B2GP-PLYP-D3(BJ)//ωB97X-D3(BJ) predicts that gaseous MoO2I⁻ (triplet, anion of: iododioxomolybdenum) (remark: the singlet is spin-contaminated, so the true gap may differ much) has an electronic energy of the singlet state with respect to the triplet state of 0.16 eV.